Simulation summary

DFT (PBE) run on KLaO₆Sn₂ (I-42m) (remark: doubtful: it includes the strain energy of another functional's geometry) finished: formation energy = -2.02 eV per atom
MACE-MPA-0 (machine-learned potential) run on Ca₂Cd₂O₃S (P4/mmm) finished: formation energy = -1.77 eV per atom
r2SCAN+rVV10 run on Nb₂Se₃Te (P3m1) (remark: doubtful: it includes the strain energy of another functional's geometry) finished: formation energy = -0.85 eV per atom
DFT (PBE) run on TiTaB2 (R-3m) finished: formation energy = -0.52 eV per atom